Computed values

At the DFT-r2SCAN level, a Zn atom (bonded to 4 O; 3.60 Å from the defect) at an O vacancy (charge +2; the missing O was bonded to 1 In and 2 Ga; nearest metals Ga at 1.9 Å, Ga at 2.0 Å, In at 2.4 Å, Ga at 3.3 Å and Ga at 3.5 Å) in amorphous InGaZnO4 with a low mass density of 4.75 g cm⁻³ (remark: not checked against measurements; a learned potential made the glass; without the cell's charged background, about 0.2 eV higher per unit of positive charge; with the core hole its sign may differ) shows an initial-state Zn 1s binding-energy shift (relative to its element's mean in the defect-free film) of 0.33 eV and an initial-state Zn 1s binding-energy shift (relative to the same atom without the defect) of 0.23 eV.
According to DFT-r2SCAN, a Zn atom (bonded to 4 O; 3.52 Å from the defect) at an O vacancy holding one H (charge +1; as H on metal; the missing O was bonded to 2 In and 2 Zn; nearest metals Zn at 2.0 Å, Zn at 2.1 Å, In at 2.1 Å, In at 2.4 Å and Zn at 3.4 Å) in a-InZnO (In:Zn = 1:2) (remark: not checked against measurements; a learned potential made the glass; without the cell's charged background, about 0.2 eV higher per unit of positive charge; with the core hole its sign may differ) has an initial-state Zn 1s binding-energy shift (relative to its element's mean in the defect-free film) of -0.05 eV and an initial-state Zn 1s binding-energy shift (relative to the same atom without the defect) of 0.08 eV.
At the DFT-r2SCAN level, a Zn atom (bonded to 4 O and 1 H; to 4 O without the defect; 1.89 Å from the defect) at interstitial H (charge -1; as H on metal; nearest metals Zn at 1.7 Å, Zn at 1.9 Å, Ga at 2.4 Å, Ga at 3.2 Å and Zn at 3.3 Å) in amorphous Ga-Zn oxide (Ga:Zn = 1:1) (remark: not checked against measurements; a learned potential made the glass; usually not the lowest form at this charge; without the cell's charged background, about 0.2 eV higher per unit of positive charge; with the core hole its sign may differ) shows an initial-state Zn 1s binding-energy shift (relative to its element's mean in the defect-free film) of 0.32 eV and an initial-state Zn 1s binding-energy shift (relative to the same atom without the defect) of -0.03 eV.
According to DFT-r2SCAN, a Zn atom (bonded to 5 O; 3.53 Å from the defect) at an O vacancy (charge 0; the missing O was bonded to 3 In; nearest metals In at 1.9 Å, In at 2.5 Å, In at 2.5 Å, In at 3.1 Å and In at 3.3 Å) in a-InZnO (In:Zn = 5:1) (remark: not checked against measurements; a learned potential made the glass; it may ionize in a larger cell; with the core hole its sign may differ) has an initial-state Zn 1s binding-energy shift (relative to its element's mean in the defect-free film) of -0.07 eV and an initial-state Zn 1s binding-energy shift (relative to the same atom without the defect) of 0.05 eV.
At the DFT-r2SCAN level, a Zn atom (bonded to 4 O; 3.06 Å from the defect) at an O vacancy (charge 0; the missing O was bonded to 1 Ga and 3 Zn; nearest metals Zn at 1.5 Å, Zn at 1.6 Å, Zn at 1.9 Å, Ga at 2.6 Å and Zn at 3.1 Å) in amorphous In-Ga-Zn-O (In:Ga:Zn = 1:3:6) (remark: not checked against measurements; a learned potential made the glass; includes a lasting rearrangement of the glass; with the core hole its sign may differ) shows an initial-state Zn 1s binding-energy shift (relative to its element's mean in the defect-free film) of 0.16 eV and an initial-state Zn 1s binding-energy shift (relative to the same atom without the defect) of 0.25 eV.
According to DFT-r2SCAN, a Zn atom (bonded to 4 O; 3.67 Å from the defect) at interstitial H (charge -1; as H on metal; nearest metals Zn at 1.6 Å, In at 2.2 Å, Ga at 2.2 Å, Ga at 3.3 Å and Zn at 3.6 Å) in amorphous In-Ga-Zn-O (In:Ga:Zn = 1:2:1) (remark: not checked against measurements; a learned potential made the glass; usually not the lowest form at this charge; includes a lasting rearrangement of the glass; without the cell's charged background, about 0.2 eV higher per unit of positive charge; with the core hole its sign may differ) has an initial-state Zn 1s binding-energy shift (relative to its element's mean in the defect-free film) of -0.28 eV and an initial-state Zn 1s binding-energy shift (relative to the same atom without the defect) of -0.13 eV.
According to DFT-r2SCAN, a Zn atom (bonded to 4 O; 3.98 Å from the defect) at interstitial H (charge -1; as H on metal; nearest metals Zn at 1.6 Å, Zn at 1.8 Å, Ga at 2.8 Å, Ga at 2.9 Å and Ga at 3.1 Å) in a-GaZnO (Ga:Zn = 1:2) (remark: not checked against measurements; a learned potential made the glass; usually not the lowest form at this charge; without the cell's charged background, about 0.2 eV higher per unit of positive charge; with the core hole its sign may differ) has an initial-state Zn 1s binding-energy shift (relative to its element's mean in the defect-free film) of 0.07 eV and an initial-state Zn 1s binding-energy shift (relative to the same atom without the defect) of -0.01 eV.
At the DFT-r2SCAN level, a Zn atom (bonded to 4 O; 3.81 Å from the defect) at an O vacancy holding two H (charge 0; as two H on metals; the missing O was bonded to 2 In and 2 Zn; nearest metals Zn at 1.9 Å, Zn at 2.3 Å, In at 2.4 Å, In at 2.6 Å and Zn at 2.7 Å) in a-InZnO (In:Zn = 1:3) (remark: not checked against measurements; a learned potential made the glass; includes a lasting rearrangement of the glass; with the core hole its sign may differ) shows an initial-state Zn 1s binding-energy shift (relative to its element's mean in the defect-free film) of 0.31 eV and an initial-state Zn 1s binding-energy shift (relative to the same atom without the defect) of 0.08 eV.